Simulation summary

DD-PBE0 on HSE06 geometries predicts that Fe on Ga's site next to Li on Ga's site in wurtzite GaN in P63mc (charge 0, spin 5/2, about C1 symmetry) (remark: the ground state is unsure; may be spin-contaminated) has a net spin on all the Fe atoms of 3.68 electrons, a net spin on all the Ga atoms of 0.12 electrons, a net spin on all the Li atoms of 0.02 electrons and a net spin on all the N atoms of 1.18 electrons.